Calculations on an O vacancy with added H near the interface of amorphous Al2O3 on β-Ga2O3(-201) (1.4 Å into the amorphous Al2O3 from interface 1) with HISS (remark: one site in one model; shallow levels aren't counted; the passivant doesn't stay bonded at the defect; its depth differs with its charge) yield a stable charge state at E_F = VBM of β-Ga₂O₃ of 3 e and a ground-state charge q at the n-type limit (E_F = CBM) of β-Ga₂O₃ of 1 e.
With HISS, we obtain for an oxygen vacancy near the a-SiO₂/β-Ga₂O₃(2̄01) interface (2.9 Å into the β-Ga2O3 from interface 1, at a site bonded to 4 Ga) (remark: one site in one model; shallow levels aren't counted) a stable charge state at E_F = VBM of β-Ga₂O₃ of 2 e and a ground-state charge q at the n-type limit (E_F = CBM) of β-Ga₂O₃ of -2 e.